(0001) LaF3, reaction La* + 3 F* + 2 Sn(acac)2(g) → La vacancy + LaF(acac)2(g) + 2 SnF(acac)(g) at a top La atom (originally bonded to 9 F), simulation cell with a 1.33 nm² cross-section parallel to the surface / RPBE//r²SCAN+rVV10 (remark: r2SCAN+rVV10 missed its lab check on which materials etch) / overall reaction energy per atom removed 1.68 eV
interstitial O in a-InGaZnO4 at a reduced density of 4.75 g/cm³, at a site where it rests at charge 0 as a peroxide ion, with O bonded to Ga at 1.89 Å, In at 2.15 Å, and O bonded to Zn at 2.05 Å, In at 2.22 Å, Fermi level at the conduction band minimum, against ½O2 / r²SCAN (remark: a learned potential made the glass; not checked against measurements, and a related check on crystals missed; one site in one model; includes a lasting rearrangement of the glass) / formation energy in charge state 0 0.94 eV / formation energy in charge state -2 -1.38 eV
β-Si3N4 (P63/m), C on Si's site next to interstitial H, in its lowest form at each charge / HSE06 (remark: not checked against measurements) / algebraically smallest eigenvalue of Pij, the elastic dipole tensor, in the -1 charge state with EF at the valence-band edge (positive if the crystal expands) -16.0 eV / middle principal elastic dipole moment at charge -1, Fermi level at VBM (sign convention: positive expands the crystal) -5.0 eV / P_max(q = -1, EF = E_VBM), largest eigenvalue of the elastic dipole tensor (positive = expansion) 5.0 eV
the aqueous cleavage of the Si-Si bond of Si(SiH3)(OH)2-SiH3 (a cluster model of silicon) by HF2⁻ with NH4⁺, 3 further explicit waters, etchant at 1 mol/L, its parts already together, associative path / LC-ωPBE-D3(BJ)/SMD//B3LYP-D4 (remark: this method missed its lab check) / G(reactant complex) − G(separated reactants) at 25 °C 10.9 kJ mol⁻¹ / ΔG‡(TS1) vs. separated reactants (Si–F formation, 25 °C) 49.9 kJ mol⁻¹ / Gibbs free energy of the intermediate (adduct) relative to the separated reactants at 25 °C 35.7 kJ mol⁻¹ / Gibbs energy ΔG of the second TS (silicon–silicon bond cleavage and hydrogen transfer) relative to the separate reactants at 25 °C 74.6 kJ mol⁻¹ / Gibbs energy ΔG of the post-reactive complex relative to the reactants at infinite separation (25 °C) -96.7 kJ mol⁻¹
otherwise clean Si(001)-2×1, reaction BH2* → BH* + H* (decomposition of an adsorbed fragment; the group's H moves to a surface Si atom that is three or more bonds from its site, and its B atom bonds to a surface Si atom that is two bonds from its site) at the two atoms of one dimer (Si-BH2 and Si-H), 2.36 nm² cell / rev-vdW-DF2//r²SCAN+rVV10 (remark: r2SCAN+rVV10 missed its lab check on barriers; a bare dimer is flat rather than buckled in some state; a spin crossing wasn't calculated; a structure isn't fully relaxed; its electronic state is in doubt; the surface rearranged as it relaxed) / forward reaction barrier, Ea,fwd 1.80 eV / reverse activation barrier Ea(rev) 2.05 eV
gas-phase dissociation C6F12O⁻ → i-C3F7 + CF3CF2CO⁻, parent molecule: perfluoro(2-methyl-3-pentanone) / ωB97M-V//ωB97X-D3(BJ) (remark: not checked against measurements) / E_diss at 0 K 3.17 eV
interstitial O in amorphous In-Ga-Zn oxide (In:Ga:Zn = 5:1:6), at a site where it rests at charge 0 as a peroxide ion, with O bonded to In at 2.24 Å, In at 2.31 Å, Zn at 2.42 Å, and O bonded to In at 2.20 Å, In at 2.31 Å, In at 2.35 Å / HSE06 (remark: a learned potential made the glass; not checked against measurements, and a related check on crystals missed; the RPA puts such levels lower in energy; one site in one model) / E_CBM - E(0/2−) 0.60 eV
bare (100) face of TiN, (2,4-dimethylpentadienyl)(ethylcyclopentadienyl)ruthenium adsorbed on a full inhibitor layer of acetylacetone (enol) (bound by Hacac → C5H7O2* + ½ H2; 3.4 per nm²), 10 Pa gas pressure, 1.78 nm² cell / transition-state theory on r²SCAN+rVV10 (remark: not checked against measurements; its electronic state is in doubt; with estimated vibrations) / log10(equilibrium coverage) of the molecularly adsorbed species at 250 °C, as a fraction of sites and with reactions neglected -10.0
a-Ga-Zn-O (cation ratio Ga:Zn = 1:1), O atom (bonded to 2 Ga and 1 Zn; 2.71 Å from the defect) at interstitial H (charge -1; as H on metal; nearest metals Zn at 1.7 Å, Zn at 1.9 Å, Ga at 2.4 Å, Ga at 3.2 Å and Zn at 3.3 Å) / LAK on r²SCAN geometries (remark: such values missed their lab check; a learned potential made the glass; usually not the lowest form at this charge) / ¹⁷O quadrupole coupling C_Q (eQV_zz/h) 4.94 MHz
B3-type AlN with cation-site occupancies of 4.17% Mg and 4.17% Sn, zero pressure, one Al44Mg2Sn2N48 SQS / LDA (remark: not checked against measurements) / cell length a 4.377 Å
Pca2_1 HfO2 (111) slab in vacuum (5 cation layers), c is the polar axis, 3 O exchanged for 2 N, 1× per 45 Å² on each surface / r²SCAN+rVV10 (remark: not checked against measurements) / (d_1,2 − d_bulk)/d_bulk for cation planes numbered from the +P face -1.3 % / (d_2,3 − d_bulk)/d_bulk for cation planes numbered from the +P face -0.4 % / (d_3,4 − d_bulk)/d_bulk for cation planes numbered from the +P face 1.2 % / (d_4,5 − d_bulk)/d_bulk for cation planes numbered from the +P face -2.4 %
the reaction CH3NCH2* → CH3N* + CH2* on Si-terminated CoSi2(111) / optB88-vdW//rev-vdW-DF2 (remark: the same calculation in rev-vdW-DF2 missed its lab check) / activation energy from the adsorbed reactant 1.02 eV / ETS − E(gas-phase reactant) -0.45 eV
amorphous SiO2 with 4.1 OH per 100 Å² of surface, reaction [C4H9O3P]H* + Hf(MeCp)2Me(OMe) → [C4H9O3P]Hf(MeCp)2(OMe)* + CH4 (Hf(MeCp)2Me(OMe) = methoxo(methyl)bis(methylcyclopentadienyl)hafnium) at a full inhibitor layer of butylphosphonic acid (bound by BuPO3H2 + OH* → PC4H10O3* + H2O; 3.4 per nm²), cell footprint 1.45 nm² / rev-vdW-DF2//r²SCAN+rVV10 (remark: not checked against measurements; a spectator ligand has slipped on or left its metal; one patch of a glass that a learned potential made; the slab has a lower form) / reaction energy with the products still adsorbed, referenced to the separated reactants -1.87 eV
abstraction saddle point of the gas-phase reaction SiH(CH3)3 + OH → Si(CH3)3 + H2O, on the doublet potential energy surface / ωB97X-D3(BJ) / Si···H separation in the bond undergoing cleavage 1.50 Å / Mayer bond index of the breaking Si···H bond 0.91 / O···H separation in the nascent bond 2.56 Å / Mayer bond order of the incipient O···H bond 0.00
clean Ru(0001) surface after uptake of 11.9 F atoms/nm², reaction HF(g) → F(surface) + 1/2 H2(g), simulation cell with a 0.76 nm² cross-section parallel to the surface / r²SCAN+rVV10 (remark: this method missed its lab check) / mean energy of reaction for building up this coverage from zero -0.35 eV
appearance of F⁺ from gaseous RuF(CO) under electron impact (co-products: Ru(CO) + 2 e⁻) / CCSD(T)//ωB97X-D3(BJ) (remark: not checked against measurements) / minimum energy thermochemically required for the reaction at 0 K 21.72 eV